Calculated properties

r²SCAN+rVV10 + harmonic transition-state theory on rescaled r²SCAN geometries and vibrations predicts that interstitial P (Pᵢ) diffusion in molybdenum disilicide (MoSi₂) in No. 139 (on the way P takes a site of Si and pushes that atom out, in the fastest direction, along [001], under 1 bar each of PH3 and H2, as if the solution stayed dilute and no compound formed) (remark: not checked against measurements) has a log₁₀[Φ/(atoms m⁻¹ s⁻¹)] at 100 °C of -68.7, a log₁₀[Φ/(atoms m⁻¹ s⁻¹)] at 400 °C of -27.5 and a log₁₀[Φ/(atoms m⁻¹ s⁻¹)] at 800 °C of -8.2.